Computed values

Calculations on gaseous Te(NEt2)(OH)⁻ (doublet, anion of: (diethylamido)(hydroxo)tellurium) with ωB97X-D3(BJ) yield a net Hirshfeld charge on the Te atom of -0.10 e, a Hirshfeld fragment charge q(NEt2) of -0.49 e, a Hirshfeld charge of the hydroxo ligand of -0.41 e, a Te Hirshfeld spin population of 0.61, a NEt2 Hirshfeld spin population of 0.23 and a Hirshfeld N_α − N_β for the hydroxo ligand of 0.15.